gaseous N2F2, name: difluorodiazene / G0W0@ωB97X-D3(BJ)//ωB97X-D3(BJ) / BE of occupied level 1 (levels counted from the highest, degeneracies grouped) 13.9 eV / BE of occupied level 2 (levels counted from the highest, degeneracies grouped) 14.4 eV / BE of occupied level 3 (levels counted from the highest, degeneracies grouped) 16.7 eV / BE of occupied level 4 (levels counted from the highest, degeneracies grouped) 17.2 eV / BE of occupied level 5 (levels counted from the highest, degeneracies grouped) 19.2 eV / BE of occupied level 6 (levels counted from the highest, degeneracies grouped) 19.3 eV
gaseous Ge2H6, name: digermane / G0W0@ωB97X-D3(BJ)//ωB97X-D3(BJ) / BE of occupied level 1 (levels counted from the highest, degeneracies grouped) 10.5 eV / BE of occupied level 2 (levels counted from the highest, degeneracies grouped) 12.0 eV / BE of occupied level 3 (levels counted from the highest, degeneracies grouped) 12.7 eV / BE of occupied level 4 (levels counted from the highest, degeneracies grouped) 17.5 eV / BE of occupied level 5 (levels counted from the highest, degeneracies grouped) 19.3 eV
gaseous TiFCl, name: chlorofluorotitanium / G0W0@ωB97X-D3(BJ)//ωB97X-D3(BJ) (remark: not checked against measurements) / BE of occupied level 1 (levels counted from the highest, degeneracies grouped) 8.1 eV / BE of occupied level 2 (levels counted from the highest, degeneracies grouped) 9.5 eV / BE of occupied level 3 (levels counted from the highest, degeneracies grouped) 11.8 eV / BE of occupied level 4 (levels counted from the highest, degeneracies grouped) 11.8 eV / BE of occupied level 5 (levels counted from the highest, degeneracies grouped) 12.6 eV / BE of occupied level 6 (levels counted from the highest, degeneracies grouped) 14.6 eV
gaseous Ga(NMe3), name: (trimethylamine)gallium / G0W0@ωB97X-D3(BJ)//ωB97X-D3(BJ) (remark: not checked against measurements) / BE of occupied level 1 (levels counted from the highest, degeneracies grouped) 4.8 eV / BE of occupied level 2 (levels counted from the highest, degeneracies grouped) 8.6 eV / BE of occupied level 3 (levels counted from the highest, degeneracies grouped) 9.1 eV / BE of occupied level 4 (levels counted from the highest, degeneracies grouped) 11.2 eV / BE of occupied level 5 (levels counted from the highest, degeneracies grouped) 11.7 eV / BE of occupied level 6 (levels counted from the highest, degeneracies grouped) 13.6 eV
gaseous YI2(OH), name: hydroxodiiodoyttrium / G0W0@ωB97X-D3(BJ)//ωB97X-D3(BJ) (remark: not checked against measurements) / BE of occupied level 1 (levels counted from the highest, degeneracies grouped) 9.6 eV / BE of occupied level 2 (levels counted from the highest, degeneracies grouped) 9.9 eV / BE of occupied level 3 (levels counted from the highest, degeneracies grouped) 10.2 eV / BE of occupied level 4 (levels counted from the highest, degeneracies grouped) 10.8 eV / BE of occupied level 5 (levels counted from the highest, degeneracies grouped) 12.4 eV / BE of occupied level 6 (levels counted from the highest, degeneracies grouped) 16.7 eV
gaseous Fe(CO)5, name: pentacarbonyliron / G0W0@ωB97X-D3(BJ)//ωB97X-D3(BJ) (remark: not checked against measurements) / BE of occupied level 1 (levels counted from the highest, degeneracies grouped) 8.3 eV / BE of occupied level 2 (levels counted from the highest, degeneracies grouped) 9.7 eV / BE of occupied level 3 (levels counted from the highest, degeneracies grouped) 14.7 eV / BE of occupied level 4 (levels counted from the highest, degeneracies grouped) 14.9 eV / BE of occupied level 5 (levels counted from the highest, degeneracies grouped) 15.0 eV / BE of occupied level 6 (levels counted from the highest, degeneracies grouped) 15.9 eV
gaseous AgCp, name: (cyclopentadienyl)silver / G0W0@ωB97X-D3(BJ)//ωB97X-D3(BJ) (remark: not checked against measurements) / BE of occupied level 1 (levels counted from the highest, degeneracies grouped) 7.5 eV / BE of occupied level 2 (levels counted from the highest, degeneracies grouped) 11.7 eV / BE of occupied level 3 (levels counted from the highest, degeneracies grouped) 11.8 eV / BE of occupied level 4 (levels counted from the highest, degeneracies grouped) 12.1 eV / BE of occupied level 5 (levels counted from the highest, degeneracies grouped) 12.1 eV / BE of occupied level 6 (levels counted from the highest, degeneracies grouped) 12.6 eV
gaseous Ru(CO)4(NCMe), name: (acetonitrile)tetracarbonylruthenium / G0W0@ωB97X-D3(BJ)//ωB97X-D3(BJ) (remark: not checked against measurements) / BE of occupied level 1 (levels counted from the highest, degeneracies grouped) 7.5 eV / BE of occupied level 2 (levels counted from the highest, degeneracies grouped) 9.2 eV / BE of occupied level 3 (levels counted from the highest, degeneracies grouped) 13.8 eV / BE of occupied level 4 (levels counted from the highest, degeneracies grouped) 14.4 eV / BE of occupied level 5 (levels counted from the highest, degeneracies grouped) 15.1 eV / BE of occupied level 6 (levels counted from the highest, degeneracies grouped) 15.5 eV
gaseous CClI3, name: chlorotriiodomethane / G0W0@ωB97X-D3(BJ)//ωB97X-D3(BJ) / BE of occupied level 1 (levels counted from the highest, degeneracies grouped) 9.4 eV / BE of occupied level 2 (levels counted from the highest, degeneracies grouped) 9.7 eV / BE of occupied level 3 (levels counted from the highest, degeneracies grouped) 10.4 eV / BE of occupied level 4 (levels counted from the highest, degeneracies grouped) 10.6 eV / BE of occupied level 5 (levels counted from the highest, degeneracies grouped) 11.8 eV / BE of occupied level 6 (levels counted from the highest, degeneracies grouped) 14.5 eV
gaseous Hf(MeCp)2, name: bis(methylcyclopentadienyl)hafnium / G0W0@ωB97X-D3(BJ)//ωB97X-D3(BJ) (remark: not checked against measurements; a ground state's spin is unsure) / BE of occupied level 1 (levels counted from the highest, degeneracies grouped) 5.2 eV / BE of occupied level 2 (levels counted from the highest, degeneracies grouped) 5.3 eV / BE of occupied level 3 (levels counted from the highest, degeneracies grouped) 8.4 eV / BE of occupied level 4 (levels counted from the highest, degeneracies grouped) 8.6 eV / BE of occupied level 5 (levels counted from the highest, degeneracies grouped) 8.9 eV / BE of occupied level 6 (levels counted from the highest, degeneracies grouped) 9.1 eV
gaseous GaMe2(NCO), name: (isocyanato)dimethylgallium / G0W0@ωB97X-D3(BJ)//ωB97X-D3(BJ) / BE of occupied level 1 (levels counted from the highest, degeneracies grouped) 10.2 eV
gaseous Ga(OEt)3, name: triethoxogallium / G0W0@ωB97X-D3(BJ)//ωB97X-D3(BJ) / BE of occupied level 1 (levels counted from the highest, degeneracies grouped) 10.3 eV